First-principles data

tetragonal Mn₆CoRh (P4/mmm)
functional: r2SCAN meta-GGA
magnetisation: 0.87 T
spin polarisation at Fermi level: -60 %

CrMnFeAs (F-43m)
functional: r2SCAN meta-GGA
magnetisation: 0.45 T
spin polarisation at Fermi level: 93 %

monoclinic Pd₅Pt (C2/m)
functional: r2SCAN meta-GGA
magnetisation: 0.31 T
spin polarisation at Fermi level: -53 %

monoclinic Li₉SrCd₃ (C2/m)
functional: r2SCAN meta-GGA
magnetisation: 0.001 T
spin polarisation at Fermi level: -27 %